Calculated properties

Na3Li(SO4)2·6H2O (space group R3c) by vdW-DF2 => volume 10 Å³ per atom
K$_{2}$Te (space group Fm-3m, No. 225), using the r2SCAN-rVV10 relaxed structure by B3LYP => calculated band gap 3.4 eV
pyrite FeS$_{2}$ (space group Pa-3, No. 205) by revPBE+D3 => lattice constant a 5.321 Å; vs measured: a = 5.418 Å (pyrite)
MgBr$_{2}$ (space group P-3m1, No. 164) by DFT-PBE => formation energy -1.5 eV per atom; vs measured: formation enthalpy = -123.7 kcal/mol (CdI2 type, 298 K)